First-principles data

pristine TiN(100), MoCl5 adsorbed on a full inhibitor layer of acetic acid (bound by AcOH → C2H3O2* + ½ H2; 5.6 per nm²), 1.78 nm² supercell by transition-state theory on r²SCAN+rVV10 (remark: not checked against measurements; each molecule is taken to wait as the bound ion; the adsorbed precursor is ionized, so this holds only at about one per cell; with estimated vibrations) => activation energy for molecular desorption from the Arrhenius equation at 400 °C 1.91 eV, base-10 logarithm of the Arrhenius A factor for non-dissociative desorption in s⁻¹ at 400 °C 16.8, log10[k<sub>des</sub>,mol (s⁻¹)] at 250 °C -1.6, log10[k<sub>des</sub>,mol (s⁻¹)] at 400 °C 2.6, log10[k<sub>des</sub>,mol (s⁻¹)] at 550 °C 5.2
wurtzite-structure Al<sub>0.67</sub>Sc<sub>0.33</sub>N with 16.7% of its cation sites occupied by Ga, (0001) film, -1% epitaxial strain, one Al<sub>24</sub>Sc<sub>16</sub>Ga<sub>8</sub>N<sub>48</sub> SQS supercell by r²SCAN+rVV10 => effective coordination number of nitrogen 3.8, average bond length of N 1.948 Å
TeH + CF<sub>3</sub> dissociation channel of the isolated TeH(CF<sub>3</sub>) molecule by PBE0-D3(BJ)//ωB97X-D3(BJ) (remark: not checked against measurements) => bond dissociation energy D_0 2.08 eV
F/H-terminated GaN(10-10) (one F per surface Ga, one H per surface N), etch step *NH + HF(g) → F (on 1 Ga) + *NH-H (HF splitting its H-F bond), 0.99 nm² surface cell by transition-state theory on rev-vdW-DF2//r²SCAN+rVV10 (remark: not checked against measurements) => log10 of the reaction rate per free site in s⁻¹ from the gas phase at 1 Torr and 25 °C -17.2, log10 of the reaction rate per free site in s⁻¹ from the gas phase at 1 Torr and 250 °C -8.8, log10 of the reaction rate per free site in s⁻¹ from the gas phase at 1 Torr and 600 °C -4.3, log10 k (k in s⁻¹, reaction from the adsorbed state, 25 °C) -15.0, log10 k (k in s⁻¹, reaction from the adsorbed state, 250 °C) -3.3, log10 k (k in s⁻¹, reaction from the adsorbed state, 600 °C) 2.9
elementary step TiI* → Ti* + I* on C49-TiSi<sub>2</sub>(021) with Si termination (cell axes a < c < b) by optB88-vdW//rev-vdW-DF2 (remark: the same calculation in rev-vdW-DF2 missed its lab check; the surface itself rearranges) => intrinsic activation energy of the surface step, from the adsorbed reactant 0.79 eV
Ni(100) + 8.3 S/nm² (adsorbed on the bare surface), reaction H2S(g) → S(surface) + H2(g), 0.96 nm² surface cell by RPBE//r²SCAN+rVV10 (remark: r2SCAN+rVV10 missed its lab check; its electronic state is in doubt) => coverage-averaged reaction energy, 0 → this coverage -1.73 eV
gas-phase reaction WCl5(PH3) → WCl5 + PH3 by a collision-limit estimate on ωB97M(2)//PBE0-D3(BJ) (remark: not checked against measurements; spin-orbit coupling is treated only roughly) => log10(k∞,max/s⁻¹) at 200 °C 9.3, log10(k∞,max/s⁻¹) at 300 °C 10.6, log10(k∞,max/s⁻¹) at 400 °C 11.5
gaseous TaCl4(OtBu)⁻, doublet, anion of: (tert-butoxo)tetrachlorotantalum by ωB97X-D3(BJ) => largest ∠Cl–Ta–O 119 °
wz-AlN with Sc on 25% of all cation sites, ordered into alternate cation layers along c, stress-free Al<sub>36</sub>Sc<sub>12</sub>N<sub>48</sub> supercell, lowest-barrier unconstrained polarization reversal pathway found in 48 f.u. by DFT-LDA (remark: not checked against measurements) => transition-state energy for polarization switching, relative to the initial polar state 75.4 meV per formula unit
gas-phase dissociation MoCp(allyl)(CO)2 → MoCp(CO)2 + allyl by r²SCAN-D4//ωB97X-D3(BJ) (remark: not checked against measurements) => bond dissociation energy D_0 3.20 eV
amorphous MoO<sub>3</sub> surface bearing 4.1 OH groups per square nanometer, a model of the native oxide on Mo metal, reaction butanal → butanal* (bound by its C and its O), 1.46 nm² supercell by rev-vdW-DF2//r²SCAN+rVV10 (remark: not checked against measurements; one patch of a glass that a learned potential made) => adsorbed-product state energy with respect to the isolated reactants -0.56 eV
bare AlN(10-10), Cl atom (bonded to Al of the surface) of reacted HCl (split into Cl (on Al) and H (on N)), coverage 1.08 per nm² by PBEsol ΔSCF on r²SCAN+rVV10 geometries (remark: its lab check passed, but had no case like this; other products may be lower) => Cl 2p3/2 XPS binding energy referred to the vacuum level of the surface before adsorption and calibrated to a single measured peak 203.43 eV
dissociation of adsorbed BC into adsorbed B and C on the (110) surface of molybdenum by harmonic transition-state theory on rev-vdW-DF2 (remark: this method missed its lab check on barriers) => log10 of the forward rate constant in s⁻¹ at 200 °C 0.3, log10 of the forward rate constant in s⁻¹ at 300 °C 2.6, log10 of the forward rate constant in s⁻¹ at 400 °C 4.2, log10(k<sub>rev</sub>/s⁻¹) at 300 °C, per site at unit coverages 5.9
Ru (ruthenium metal) (P6<sub>3</sub>/mmc), Pb on Ru's site at the coherent twin boundary on (10-11) by r²SCAN => q<sub>Bader</sub>(Pb), tighter site in the fault plane 0.29 e, d<sub>NN</sub>(Pb), tighter site in the fault plane 2.65 Å, Bader charge of Pb far from the fault 0.34 e, distance between Pb and its closest neighboring atom, far from the fault 2.736 Å, V<sub>rel</sub> (far from the fault) 8.3 Å3
monoclinic hafnia (P2<sub>1</sub>/c), Mg<sub>Hf</sub> center, charge 0, C1 symmetry, atom: the defect's O, with 1 O, 2 Hf and 1 Mg as neighbours by r²SCAN => on-site force constant along the stiffest axis (all other atoms fixed) 23.7 eV/Å², middle eigenvalue of the on-site force-constant matrix with all other atoms held fixed 17.5 eV/Å², on-site IFC (softest axis, other atoms fixed) 5.19 eV/Å²
an isolated pair of neutral Ne and La atoms, lowest electronic state found, spin-unrestricted by scalar-relativistic PBE0 (remark: unlike r2SCAN's) => net unpaired electron count at an internuclear distance of 2.8 Å 1, net unpaired electron count at an internuclear distance of 3 Å 1
pristine RuAl(110), O atom (in C2CoNO3; bonded to C, and to Ru of the surface) of reacted Co(CO)3(NO) (split into C2CoNO3 (on Al and Ru) and CO (on Ru)), adsorbed at a surface density of 1.00 × 10¹⁴ per cm² by PBEsol ΔSCF on r²SCAN+rVV10 geometries (remark: not checked against measurements; other products may be lower) => O 1s BE shift (after adding the work function of the surface without adsorbates, reference: O attached to C in Co(CO)<sub>3</sub>(NO) vapor) -4.24 eV
amorphous In-Ga-Zn oxide (In:Ga:Zn = 1:3:2), O atom (bonded to 1 In and 2 Ga; 3.45 Å from the defect) at an O vacancy (charge +2; the missing O was bonded to 2 In, 1 Ga and 1 Zn; nearest metals Ga at 2.1 Å, In at 2.3 Å, Zn at 2.5 Å, In at 2.7 Å and Ga at 3.6 Å) by r²SCAN (remark: not checked against measurements; a learned potential made the glass; includes a lasting rearrangement of the glass; without the cell's charged background, about 0.2 eV higher per unit of positive charge; with the core hole its sign may differ) => initial-state oxygen 1s core-electron binding energy minus its mean value in the film without defects -0.12 eV, O 1s binding energy shift without final-state effects, relative to the same atom in the absence of the defect 0.11 eV
gaseous WBr3⁺, triplet, cation of: tungsten tribromide by B2GP-PLYP-D3(BJ)//ωB97X-D3(BJ) (remark: the singlet is spin-contaminated, so the true gap may differ much; a ground state's spin is unsure) => S–T gap E<sub>singlet</sub> − E<sub>triplet</sub> (without ZPVE) 0.08 eV
zinc-blende GeSi (F-43m), Sb<sub>Si</sub> center, ordered model, q = +1, without phonon-carrier scattering by PBEsol (partly with r²SCAN force constants) + T-matrix and Boltzmann transport (remark: the same calculation in r2SCAN missed its lab check on dopants that give free carriers; the real, disordered material conducts heat much less well) => κ<sub>L</sub> at 300 K with 1 × 10¹⁷ defects/cm³ 108 W/m-K, phonon heat conductivity for 1 × 10¹⁸ defects per cubic centimetre at 300 K 104 W/m-K, phonon thermal conductivity at 300 K and a defect density of 1 × 10¹⁹ cm⁻³ 84.4 W/m-K, lattice thermal conductivity at 300 K for a defect concentration of 1 × 10²⁰ cm⁻³ 49.0 W/m-K, lattice thermal conductivity at 300 K for a defect concentration of 1 × 10²¹ cm⁻³ 19.5 W/m-K
two-atom system of uncharged Li and Tc in free space, lowest electronic state found, unrestricted calculation by scalar-relativistic r²SCAN => net unpaired electron count at an internuclear distance of 0.1 Å 2, net unpaired electron count at an internuclear distance of 0.125 Å 2, net unpaired electron count at an internuclear distance of 0.15 Å 2, net unpaired electron count at an internuclear distance of 0.2 Å 2, net unpaired electron count at an internuclear distance of 0.25 Å 2, net unpaired electron count at an internuclear distance of 0.3 Å 2
process SiCl<sub>2</sub>Br(g) + e⁻ → SiCl<sub>2</sub>(g) + Br⁺(g) + 2e⁻ by r²SCAN-D4//ωB97X-D3(BJ) (remark: not checked against measurements) => thermochemical reaction threshold ΔE(0 K) 14.29 eV
zeta-niobium(V) oxide, Sc<sub>Nb</sub> center by HSE (remark: a charge may not be stable) => PL FWHM (300 K, electron capture, initial charge -1) 0.79 eV
amorphous GaZnO_x (Ga/Zn = 5/1), O atom (neighbours Ga at 1.88 Å (which has 4 O), Ga at 1.92 Å (5 O), Zn at 1.93 Å (5 O); 2.4 Å from the defect) at interstitial H (charge -1; as H on metal; nearest metals Ga at 1.7 Å, Ga at 2.0 Å, Ga at 2.5 Å, Zn at 2.9 Å and Ga at 3.1 Å) by r²SCAN ΔSCF (remark: not checked against measurements; a learned potential made the glass; usually not the lowest form at this charge; without the cell's charged background, about 0.2 eV higher per unit of positive charge) => O 1s XPS binding energy shift vs. the mean over O atoms in the defect-free film -0.97 eV
CsCl-type LaIn, crystal structure from r2SCAN by r²SCAN + Boltzmann transport with a constant mean free path (remark: this method missed its lab check; the lattice has imaginary phonons at 295 K in one or more functionals; the mean Hall coefficient's sign depends on the scattering that is assumed) => ordinary Hall coefficient for ω<sub>cτ</sub> ≪ 1 at 295 K (R<sub>H</sub> < 0 for electrons) 4.33 ×10⁻¹⁰ m³/C
wz-GaN:Sr,Ge with 16.7% Sr and 16.7% Ge as percentages of all cation sites, fully relaxed, single Ga<sub>32</sub>Sr<sub>8</sub>Ge<sub>8</sub>N<sub>48</sub> SQS by GGA-PBEsol (remark: not checked against measurements; linear only in small fields; linear only in small strains; functionals disagree widely) => kt2 (electromechanical coupling) 0.1 %
two-atom system of uncharged Cd and In in free space, lowest-energy electronic solution found, head-on encounter, energy as E<sub>CM</sub> by scalar-relativistic r²SCAN (remark: not checked against measurements) => distance of closest approach at 1000 eV 0.717 Å, distance of closest approach at 3000 eV 0.519 Å
amorphous InZnO_x (In/Zn = 1/1), O atom (bonded to 3 In and 1 Zn; 3.86 Å from the defect) at interstitial H (charge +1; as a hydroxyl; nearest metals Zn at 2.5 Å, In at 2.6 Å, In at 2.6 Å, Zn at 2.6 Å and Zn at 2.9 Å) by r²SCAN (remark: not checked against measurements; a learned potential made the glass; includes a lasting rearrangement of the glass; without the cell's charged background, about 0.2 eV higher per unit of positive charge; with the core hole its sign may differ) => initial-state oxygen 1s core-electron binding energy minus its mean value in the film without defects -0.13 eV, O 1s binding energy shift without final-state effects, relative to the same atom in the absence of the defect 0.04 eV
the fcc Al(111) / 7 atomic planes of N-terminated rock-salt TiN(111) / fcc Al(111) junction, listed from the bottom up, strained by up to 3.7%, close-packed rows parallel, the two leads aligned by RPBE (remark: the same calculation in r2SCAN missed its lab check; an idealized interface) => work of adhesion between the TiN and the upper Al 3.75 J m-2
gaseous InMe(NH3), name: ammine(methyl)indium by CCSD(T)//ωB97X-D3(BJ) (remark: not checked against measurements) => vertical ionisation energy (VIE) 6.89 eV, adiabatic ionisation energy 6.64 eV
the gas-phase dissociative electron attachment e⁻ + Ga(NHMe) → Ga⁻ + NHMe by PBE0-D3(BJ)//ωB97X-D3(BJ) (remark: not checked against measurements; an atom's spin-orbit lowering may be too small) => thermochemical reaction threshold ΔE(0 K) 2.90 eV
reaction Ir(hfac)(CO)* → Ir(hfac)* + CO* on Ir(211), hfac: hexafluoroacetylacetonate by rev-vdW-DF2 => Ir–C distance in the transition state, breaking bond 2.34 Å, transition-state imaginary-mode wavenumber with immobile slab atoms, sign dropped 227 cm-1, net Bader charge of the adsorbate at the transition state -0.81 e, zero-point vibrational energy correction to the forward reaction barrier -0.02 eV